GaNi₃Sc₃ (space group Cmcm, orthorhombic) was studied in DFT-r2SCAN, where its resistivity–mean free path product along the worst axis equals 30.1 ×10⁻¹⁶ Ω m².
Within DFT-r2SCAN, La2AgAuGe2 (space group P3m1) is found to have a plasmonic figure of merit −ε′/ε″ at 633 nm of 0.08, an αs (opaque sample) of 47 %, a visible light transmittance of a 10 nm film of 29 %, a spectral width of the hyperbolic regime of 0.00 eV and an absorptive part ε2 of the interband dielectric function averaged from 800 to 2500 nm of 21.
Within DFT-r2SCAN, AlMgCa₂ (space group Fm3̄m, cubic) is found to have a first-neighbor distance r(Ca–Al) of 3.30 Å and a first-neighbor distance r(Ca–Mg) of 3.30 Å.
Within DFT-r2SCAN, SnFe₂ (space group Pnma, orthorhombic) is found to have a total magnetic moment per atom of 1.75 Bohr magnetons per atom.
Within DFT-r2SCAN, ZrNb3V8 (space group P3m1) is found to have an avg. Bader charge (Zr) of 1.13 e, an avg. Bader charge (Nb) of 0.30 e and an avg. Bader charge (V) of -0.25 e.
Zn₆MgSr₁₂ (space group Im3̄, cubic) was studied in DFT-r2SCAN, where its V/N equals 38.7 A^3/atom.
InFe₄Hf (space group F4̄3m, cubic) was studied in DFT-r2SCAN, where its plasma frequency equals 2.92 eV, its Fermi-surface rms average of vF equals 2.18 ×10⁵ m/s, its ρλ equals 15.7 ×10⁻¹⁶ Ω m² and its spin polarisation of the current equals 41 %.
Within DFT-r2SCAN, Ba6NiPd (space group P-31c) is found to have a Ba 5p PDOS per atom integrated over occupied states of 6.0, a band center ε_5p − EF of occupied Ba states of -14.40 eV, a Ni 3d PDOS per atom integrated over occupied states of 9.2, a band center ε_3d − EF of occupied Ni states of -1.41 eV, a Pd 4d PDOS per atom integrated over occupied states of 9.7 and a band center ε_4d − EF of occupied Pd states of -2.88 eV.